HPbOI, phosphorus substituting for oxygen in a sheet, 16.7% P substitution; r2SCAN+rVV10 (remark: doubtful); work function: 4.96 eV
CaAgGe2 (Pnma), Hf substituting for Ca, 1 in 8; HSE06; substitution energy: 1.65 eV
Ta7VC8 (P-1), Si substituting for C (site 4 of 4), 1 in 16; r2SCAN; substitution energy: 2.85 eV
VPd2Ag (P4/mmm), Cu substituting for Pd, 1 in 16; r2SCAN; substitution energy: 0.57 eV
VAl2O5 (Cmcm); PBEsol; formation energy: -2.79 eV per atom
MoNi2Cu (P4/mmm), Zn substituting for Ni, 1 in 16; HSE06; density of states within about 0.4 eV of the Fermi level: 0.471 states/eV per atom
Ni4CaB (P6/mmm), gallium substituting for boron, 1-in-6 replacement; HSE06 (remark: doubtful: it includes the strain energy of another functional's geometry); substitution energy: 1.25 eV
Al3CoMn2 (P4/mmm); PBEsol+DMFT; largest lasting moment of a d shell in the paramagnet: 2.229 μB; largest instantaneous moment of a d shell: 2.736 μB